DFT results

LDA run on D0c AlPt3 finished: DOS within ~0.4 eV of E_F = 0.499 states/eV per atom
r²SCAN+D3(BJ) run on Hf2Sn2S3Se5 in P3m1 finished: a = 3.732 Å, lattice parameter c = 24.42 Å